Calculated properties

Formula & Space group & System & Functional & Work function [eV] \\
\hline
BaPdCuSi(11$\bar{2}$0) surface & R3m, No. 160 & 6.3 Å slab & DFT-PBEsol & 2.99 \\